GeAs5 (C2/m) by r2SCAN meta-GGA → formation energy per atom 0.16 eV/atom